Simulation summary

r²SCAN+rVV10 gives tetragonal BaHfN<sub>2</sub>(001) on top of cubic BaSnO<sub>3</sub>(100) a work of separation (WoS) of 3.44 J/m^2, a minimum distance across the interface d<sub>min</sub> of 2.15 angstrom and an interface dipole Δ of -2.73 eV.
HSE06 + spin-orbit coupling predicts that Si0.6875Ge0.1875Sn0.125/Si0.25Ge0.75 on Si0.25Ge0.75(001) has a barrier height for electrons going from Si<sub>0.6875</sub>Ge<sub>0.1875</sub>Sn<sub>0.125</sub> to Si<sub>0.25</sub>Ge<sub>0.75</sub> of 0.250 eV, a barrier height for holes going from Si<sub>0.6875</sub>Ge<sub>0.1875</sub>Sn<sub>0.125</sub> to Si<sub>0.25</sub>Ge<sub>0.75</sub> of -0.141 eV, a computed E<sub>g</sub>(Si<sub>0.6875</sub>Ge<sub>0.1875</sub>Sn<sub>0.125</sub>) of 0.815 eV and a computed E<sub>g</sub>(Si<sub>0.25</sub>Ge<sub>0.75</sub>) of 0.925 eV.
r²SCAN+rVV10 with HSE06 band edges gives Ni(111)/Pb-ended PbTiO<sub>3</sub>(100) (tetragonal perovskite type) a Φ<sub>Bn</sub> of 1.24 eV.
r²SCAN with HSE06 band edges gives the a-ZrO<sub>2</sub>/FeHf interface (remark: a learned potential made the glass; doubtful) a Φ<sub>Bp</sub> of 4.15 eV.
r²SCAN+rVV10 with HSE06 band edges gives a film of cubic CaO(100) on α-B<sub>6</sub>O(01-12) a barrier height for holes going from CaO to B<sub>6</sub>O of -1.71 eV and a barrier height for electrons going from B<sub>6</sub>O to CaO of 0.794 eV.
r²SCAN+rVV10 predicts that face-centered cubic Pd(110) on top of cubic BeS(110) has a minimum distance across the interface d<sub>min</sub> of 2.27 angstrom and an interface dipole Δ of -0.210 eV.
r²SCAN+rVV10 predicts that F-43m InP(111)B on R-3m Sb2Te2Se(0001) has a work of separation (WoS) of 0.402 J/m^2, a minimum distance across the interface d<sub>min</sub> of 3.22 angstrom and an interface dipole Δ of 0.393 eV.
r²SCAN+rVV10 gives WTe2 on WSi2N4 an interfacial binding energy (E<sub>b</sub>) of 19.2 meV/Å², a separation between the two sheets of 3.61 angstrom and an interface dipole Δ of 0.143 eV.